Simulation summary

| Crystal | Symmetry | Theory | Result |
|---|---|---|---|
| Fe2CoPt4Cu | P4mm | r²SCAN | 3d-projected electron count per Fe site in the occupied bands 6.5; mean energy of the filled iron 3d states measured from the Fermi level -3.32 eV; 3d-projected electron count per Co site in the occupied bands 7.6; mean energy of the filled cobalt 3d states measured from the Fermi level -2.68 eV; 5d-projected electron count per Pt site in the occupied bands 9.1; mean energy of the filled platinum 5d states measured from the Fermi level -3.63 eV |
| C18H18CoN4O6 | P-1 | r2SCAN+rVV10 | E_VBM − E_VBM(opposite spin) 0.34 eV; conduction band edge splitting ΔEc between spin channels 0.15 eV |
| triple perovskite NaBa3Ir2O9 | P63/mmc | r2SCAN shifted to the HSE06 gap | refractive index perpendicular to the c axis at 589 nm 2.40; real part of the refractive index for E ∥ c at 589 nm 1.83 |
| RhPt | R-3m | r²SCAN | computed SOC-corrected band gap 0.00 eV |
| NiCr3O6 | R3 | r2SCAN+U | Curie-Weiss temperature θCW 96 K |
| Gd2GeO4(CO3) | P-1 | r²SCAN | enthalpy of formation -2.72 eV atom⁻¹ |
| Fe3Ni3Al2 | Pmmm | r²SCAN | net magnetic moment μ 1.19 Bohr magnetons per atom |
| Ti6CoSn2 | P-62m | r²SCAN | DOS at EF with SOC 0.51 per eV per atom |
| SrAgSbSe3 | P21/m | r2SCAN+rVV10 | C44 16.3 GPa; C55 16.6 GPa; C66 39.4 GPa; C15 -8.1 GPa; C25 -0.9 GPa; C35 -1.6 GPa |
| C5H4N2O5Pb | P21/c | r2SCAN + spin-orbit coupling | spin-orbit-induced spin splitting in the valence band 0.00 meV; k-linear spin-splitting coefficient of the valence band 0.00 eV Å; conduction band spin-splitting energy 0.00 meV; conduction-band spin-splitting coefficient α 0.00 eV Å |
| Pd4Pt4Sb | I4/mmm | r²SCAN | mean Bader effective charge QB of Pd -0.01 e; mean Bader effective charge QB of Pt -0.21 e; mean Bader effective charge QB of Sb 0.91 e |
| Sc6BiSb5 | C2/m | r2SCAN+rVV10 | DOS at EF with SOC 0.15 per eV per atom |